DFT results

With LAK on r2SCAN geometries, we obtain for a Ga atom (neighbours O at 1.79, 1.84 and 1.85 Å; nearest metal Zn at 2.97 Å; 2.17 Å from the defect) at an O vacancy holding one H (charge 0; as H on metal; the missing O was bonded to 2 Ga and 2 Zn; nearest metals Zn at 1.7 Å, Zn at 2.0 Å, Ga at 2.2 Å, Ga at 2.4 Å and Zn at 3.4 Å) in amorphous InGaZnO4 (remark: not checked against measurements; a learned potential made the glass; the isotropic part lacks core polarization; this form is never the stable one in HSE06) an isotropic hyperfine coupling a_iso of gallium-69 of 647 MHz, a smallest-magnitude principal value of the ⁶⁹Ga hyperfine tensor of 587 MHz, a gallium-69 principal hyperfine parameter A of intermediate magnitude of 594 MHz and a ⁶⁹Ga HFC tensor principal value of greatest magnitude of 759 MHz.